Computed values

Task: estimate the PBEsol on HSE06 geometries result for B on Si's site next to a vacancy of N in beta-Si3N4 (P63/m) (charge -1, spin 1/2, on the N site with 3 Si at a mean 1.73 Å, about Cs symmetry, nucleus: N with 3 Si at 1.71 to 1.80 Å, 1.8 Å from the atom with the most spin, mean of 2 alike) (remark: this charge is never the stable one).
Answer: ¹⁴N isotropic hyperfine coupling constant 22.2 MHz, ¹⁴N anisotropic hyperfine constant b (A∥ = a + 2b) 1.22 MHz, ¹⁴N nuclear quadrupole coupling constant -2.10 MHz and spin density integrated over the atom's Voronoi cell 0.033 electrons

Task: estimate the PBEsol on HSE06 geometries result for Cu on Ga's site in wurtzite GaN (P63mc) (charge +1, spin 3/2, about C3v symmetry, nucleus: N with 1 Cu at 1.96 Å and 3 Ga at 1.97 to 1.98 Å, 1.96 Å from the atom with the most spin, mean of 3 alike).
Answer: ¹⁴N isotropic hyperfine coupling constant 6.22 MHz, ¹⁴N anisotropic hyperfine constant b (A∥ = a + 2b) 3.41 MHz, ¹⁴N nuclear quadrupole coupling constant 0.77 MHz and spin density integrated over the atom's Voronoi cell 0.332 electrons

Q: What does HSE06 give for the (V_Si–V_N) defect complex in N2OSi2 (Cmc21) (charge 0, spin 1/2, about C1 symmetry, nucleus: N with 2 Si at 1.71 to 1.72 Å, with the most spin)?
A: The ¹⁴N isotropic hyperfine coupling constant is 24.7 MHz, the ¹⁴N anisotropic hyperfine constant b (A∥ = a + 2b) is 39.3 MHz, the ¹⁴N nuclear quadrupole coupling constant is 5.43 MHz, the asymmetry parameter η is 0.39, the spin density integrated over the atom's Voronoi cell is 0.857 electrons and the Ns↑ − Ns↓ in the atom's PAW sphere is 0.019 electrons.

Q: What does HSE06 give for a vacancy of B next to interstitial H in h-BN (P63/mmc) (at the measured lattice, charge -1, spin 1/2, about C2v symmetry, nucleus: N with 1 H at 1.02 Å and 2 B at 1.40 Å, 2.7 Å from the atom with the most spin)?
A: The ¹⁴N isotropic hyperfine coupling constant is -6.43 MHz, the ¹⁴N anisotropic hyperfine constant b (A∥ = a + 2b) is 0.30 MHz, the ¹⁴N nuclear quadrupole coupling constant is -0.18 MHz, the asymmetry parameter η is 0.29, the spin density integrated over the atom's Voronoi cell is -0.005 electrons and the Ns↑ − Ns↓ in the atom's PAW sphere is -0.002 electrons.

Task: estimate the r2SCAN on HSE06 geometries result for C_Al in w-AlN (charge 0, spin 1/2, about Cs symmetry, nucleus: N with 1 C at 1.49 Å and 3 Al at 1.94 to 2.00 Å, 1.49 Å from the atom with the most spin, mean of 2 alike) (remark: in a test radical the isotropic part was over 25% off the all-electron value).
Answer: ¹⁴N isotropic hyperfine coupling constant 0.70 MHz and ¹⁴N anisotropic hyperfine constant b (A∥ = a + 2b) 2.70 MHz

Task: estimate the HSE06 result for N on C's site next to interstitial O in 4H-SiC (P63mc) (4H polytype, charge 0, spin 1/2, on the quasi-cubic site of C, about Cs symmetry, nucleus: N with 4 Si at 1.81 to 1.95 Å, part of the defect, 1.95 Å from the atom with the most spin) (remark: this charge is never the stable one).
Answer: ¹⁴N isotropic hyperfine coupling constant 53.0 MHz, ¹⁴N anisotropic hyperfine constant b (A∥ = a + 2b) 1.63 MHz, ¹⁴N nuclear quadrupole coupling constant -1.61 MHz, asymmetry parameter η 0.49, spin density integrated over the atom's Voronoi cell 0.060 electrons and Ns↑ − Ns↓ in the atom's PAW sphere 0.016 electrons

Task: estimate the DD-PBE0 on HSE06 geometries result for N on O's site next to interstitial H in rutile SnO2 (P42/mnm) (charge +1, spin 1/2, about Cs symmetry, nucleus: N with 3 Sn at 2.10 to 2.13 Å, part of the defect and with the most spin) (remark: a lower, rearranged state exists).
Answer: ¹⁴N isotropic hyperfine coupling constant 31.6 MHz, ¹⁴N anisotropic hyperfine constant b (A∥ = a + 2b) 41.7 MHz, ¹⁴N nuclear quadrupole coupling constant 4.13 MHz and spin density integrated over the atom's Voronoi cell 0.936 electrons

Task: estimate the PBEsol on HSE06 geometries result for N on O's site next to interstitial Cu in α-quartz SiO2 (P3221) (charge +1, spin 1/2, about C1 symmetry, nucleus: N with 2 Si at 1.68 Å and 1 Cu at 1.82 Å, part of the defect, 1.82 Å from the atom with the most spin).
Answer: ¹⁴N isotropic hyperfine coupling constant 5.68 MHz, ¹⁴N anisotropic hyperfine constant b (A∥ = a + 2b) 14.6 MHz, ¹⁴N nuclear quadrupole coupling constant -1.67 MHz and spin density integrated over the atom's Voronoi cell 0.303 electrons

Q: What does DD-PBE0 on HSE06 geometries give for the (N_O–Mg_Hf) defect complex in baddeleyite-type HfO2 (charge +2, spin 1/2, on the O site with 3 Hf at a mean 2.08 Å, about C1 symmetry, nucleus: N with 2 O at 1.31 to 1.36 Å, 1 Mg at 2.03 Å and 1 Hf at 2.61 Å, part of the defect and with the most spin)?
A: The ¹⁴N isotropic hyperfine coupling constant is 27.3 MHz, the ¹⁴N anisotropic hyperfine constant b (A∥ = a + 2b) is 34.3 MHz, the ¹⁴N nuclear quadrupole coupling constant is 4.84 MHz and the spin density integrated over the atom's Voronoi cell is 0.557 electrons.